Calculations on AuGa2PSe2 [I-4m2] with r2SCAN yield a volume of 23 A^3/atom.

With WC, we obtain for PbCd<sub>4</sub>S<sub>3</sub>Se<sub>2</sub> [I4mm, tetragonal] an electronic DOS in a window of about ±0.2 eV centered on the Fermi energy of 0.103 states/eV per atom.